Computed values

With PET-OMAD-S (machine-learned potential), we obtain for Cd4SSe3 [Pmn21] (at 6 GPa) a lowest zone-centre optic mode frequency (negative when imaginary) of 10.51 cm^-1. Calculations on SrLaAgSe3 [Cmcm, No. 63] with PET-OMAD-S (machine-learned potential) yield a lowest zone-centre optic mode frequency (negative when imaginary) of 31.43 cm^-1. With DFT-HSE06, we obtain for Sr3Ag2Zn2P4 [P-3m1, No. 164] a lowest zone-centre optic mode frequency (negative when imaginary) of 51.79 cm^-1. Calculations on Mn2CuMoO6 [R3, No. 146] with DFT-PBEsol yield a lowest zone-centre optic mode frequency (negative when imaginary) of -35.51 cm^-1. With PET-OMat-S (machine-learned potential), we obtain for TiAl3-type NbGa3 (uniaxially strained by +1.6% along [001]) a lowest zone-centre optic mode frequency (negative when imaginary) of 81.71 cm^-1. With DFT-PBEsol, we obtain for Ag5Pd [P-62m, No. 189] a lowest zone-centre optic mode frequency (negative when imaginary) of 73.71 cm^-1. Calculations on Lu2O2Te [P-3m1, No. 164] (+1% biaxial strain in (10-10), no Poisson relaxation) with DFT-PBEsol yield a lowest zone-centre optic mode frequency (negative when imaginary) of 95.62 cm^-1. With DFT-HSE06, we obtain for SrO2 [Cmcm, No. 63] a lowest zone-centre optic mode frequency (negative when imaginary) of 100.8 cm^-1. Calculations on L12 PtPd3 (-3% biaxial strain in (001), no Poisson relaxation) with PET-OMat-S (machine-learned potential) yield a lowest zone-centre optic mode frequency (negative when imaginary) of 142.0 cm^-1. Calculations on Ba2Zn2AsSbF2 [P4mm, No. 99] with DFT-PBEsol (remark: doubtful: the smearing may have much effect on the result) yield a lowest zone-centre optic mode frequency (negative when imaginary) of 47.53 cm^-1. Calculations on MgPt2Al [I4/mmm] (on the lattice of MgPt2In) with DFT-HSE06 yield a lowest zone-centre optic mode frequency (negative when imaginary) of 38.76 cm^-1. Calculations on WRu3Si4 [R3, No. 146] (constrained to the WRu3Ge4 lattice) with SevenNet-l3i5 (machine-learned potential) yield a lowest zone-centre optic mode frequency (negative when imaginary) of 107.8 cm^-1. With DFT-r2SCAN, we obtain for BaSrAgBi [F-43m, No. 216] (biaxial ε∥ = +1.5%, (111) plane) a lowest zone-centre optic mode frequency (negative when imaginary) of 47.31 cm^-1. Calculations on Ti2Pb [P63/mmc] with vdW-DF3-opt2 yield a lowest zone-centre optic mode frequency (negative when imaginary) of 35.24 cm^-1. With DFT-r2SCAN, we obtain for Mg3Zn3S5Se [P3m1] a lowest zone-centre optic mode frequency (negative when imaginary) of 33.83 cm^-1, a mean clamped-ion dielectric constant of 4.663, a directionally averaged long-wavelength refractive index of 2.159 and an optical birefringence (extraordinary minus ordinary) of -0.041. With PET-OMat-S (machine-learned potential), we obtain for Cs2AuAlH6 [Cm, No. 8] a lowest zone-centre optic mode frequency (negative when imaginary) of 29.86 cm^-1.